At the r²SCAN level, an In atom (with a share of the trapped electrons; neighbours O at 2.13, 2.14, 2.16, 2.32 and 2.38 Å; nearest metal In at 2.95 Å; 2.51 Å from the defect) at interstitial H (charge -1; as a hydroxyl; nearest metals In at 2.5 Å, Zn at 2.6 Å, In at 2.6 Å, Ga at 2.8 Å and Zn at 2.8 Å) in melt-quenched amorphous InGaZnO$_4$ (quench rate 3 K/ps) (remark: not checked against measurements; a learned potential made the glass; it may ionize in a larger cell; metals trap two of the electrons, and in HSE06 such forms are almost never as stable as charge +1; without the cell's charged background, about 0.2 eV higher per unit of positive charge; with the core hole its sign may differ) shows an initial-state In 1s binding energy relative to the average for indium in the defect-free film of 0.31 eV and a change in the atom's initial-state In 1s binding energy on introducing the defect of 0.58 eV.
According to a collision-limit estimate on CCSD(T)//PBE0-D3(BJ), the gas-phase reaction GaCl3(NHMe2) → GaCl3 + HNMe2 (remark: not checked against measurements) has a log10 of the upper-bound first-order rate constant (s⁻¹) in the high-pressure limit at 200 °C of 0.7, a log10 of the upper-bound first-order rate constant (s⁻¹) in the high-pressure limit at 300 °C of 3.8 and a log10 of the upper-bound first-order rate constant (s⁻¹) in the high-pressure limit at 400 °C of 5.9.
At the HSE06 on r2SCAN geometries level, an O atom (bonded to 3 In; 2.50 Å from the defect) at interstitial H (charge -1; as a hydroxyl; nearest metals In at 2.5 Å, Zn at 2.6 Å, In at 2.7 Å, In at 2.7 Å and In at 3.0 Å) in amorphous In-Ga-Zn oxide (In:Ga:Zn = 4:1:1) (remark: such values missed their lab check; a learned potential made the glass; it may ionize in a larger cell; metals trap two of the electrons, and in HSE06 such forms are almost never as stable as charge +1) shows a ¹⁷O quadrupolar coupling constant C_Q of 3.98 MHz.
According to RPBE on rescaled r2SCAN geometries, a pair of substitutional aluminum (replacing iridium) and interstitial nitrogen atoms in Ir (space group #225) (108-site supercell, 1.79 Å apart, sharing no host neighbours, N beside 3 Ir) (remark: not checked against measurements; the interaction reaches far, so further shells and periodic images may matter) has a binding energy E$_b$ (positive values indicate an attractive interaction) of 0.468 eV.
According to HSE06 on r2SCAN geometries, an In atom (bonded to 5 O at 2.06 to 2.23 Å) in amorphous InGaZnO_x (In/Ga/Zn molar ratio 1/3/2) (defect-free, quenched sample 3) (remark: such values missed their lab check, which had only other elements; a learned potential made the glass; the sign means little, as η is near 1) has a ¹¹⁵In C_Q of -274 MHz.
According to ωB97M-V/C-PCM//B3LYP-D4, the aqueous cleavage of the Si-Si bond of Si(SiH3)F2-SiH3 (a cluster model of silicon) by HCl (3 further explicit waters, etchant at 1 mol/L, its parts already together, associative path) (remark: this method missed its lab check) has an overall free-energy barrier ΔG‡ (25 °C, largest climb from the reactants or any earlier minimum) of 123.6 kJ/mol and a common logarithm of the transition-state theory (TST) rate per bond per second with 1 molar pre-associated etchant at 25 °C of -8.9.
At the GGA-PBEsol level, polar orthorhombic (Pca21) HfO2 with Gd on 6.25% of the cation sites, Ti on 3.12% of the cation sites and compensating vacancies on 1.56% of the O sites (stress-free, one quasi-random Hf29Gd2TiO63 cell, uniform polarization reversal through the tetragonal structure) (remark: not checked against measurements; the tetragonal structure is distorted) shows a ferroelectric switching energy barrier of 43.7 meV per formula unit, a ΔE between final and initial polarization states, E$_{final}$ − E$_{initial}$, with dopants kept on their original sites of 2.3 meV per formula unit and a half of the polarisation reversal 2P_s along the c-axis of 49.0 μC/cm².
At the r2SCAN+rVV10//rev-vdW-DF2 level, the dissociation of adsorbed TiNF$_2$ into adsorbed TiNF and F on the N/Ti-terminated TiN(100) surface (remark: this method puts whole depositions too far uphill) shows a ΔE$_r$ (each adsorbed species calculated separately) of 1.18 eV.
According to r²SCAN, a two-dimensional GeSe monolayer with the SnS-type lattice (at -2% strain along the zigzag axis with the other axis held, uniform polarization reversal at fixed lattice) (remark: not checked against measurements; the gap closes away from the polar form, so it's sensitive to the k-mesh) has a switching barrier E$_b$ of 520.92 meV per 4-atom cell.
At the LDA level, wurtzite GaN with 8.33% Sc on the cation sublattice ((0001) film at +3% biaxial strain, one quasi-random Ga44Sc4N48 cell, uniform polarization reversal through the layered hexagonal structure) (remark: the same calculation in r2SCAN+rVV10 missed its lab check; real films switch at far lower fields) shows a forward intrinsic coercive field (maximum-slope estimate from the switching path) of 29.6 MV/cm and an intrinsic coercive field from the maximum slope of the switching path, backward of 29.6 MV/cm.
At the r2SCAN+rVV10 level, the reaction [C5H7O2]* + AlMe2(OiPr) → Me* + [C5H7O2]AlMe(OiPr)* (AlMe2(OiPr) = isopropoxodimethylaluminium) at a full inhibitor layer of acetylacetone (enol) (bound by Hacac + OH* → C5H7O2* + H2O; 3.6 per nm²), less one molecule per cell, on amorphous Al2O3 with 7.2 OH per nm² (1.11 nm² cell) (remark: one patch of a glass that a learned potential made; the slab has a lower form) shows a Bader charge of the reacting O atom at the transition state of -1.37 e and a Bader charge of the reacting C atom at the transition state of -0.73 e.
According to RPBE, a P-for-Co substitution (PCo) in CaF2-type CoSi$_2$ (remark: not checked against measurements) has a defect relaxation volume of 6.9 Å^3, a formation energy sensitivity to equibiaxial tensile strain in the (001) plane, ∂E$_{form}$/∂ε of -55 meV/% and a strain coefficient of the formation energy for uniaxial stress along [100], tension positive of -17 meV/%.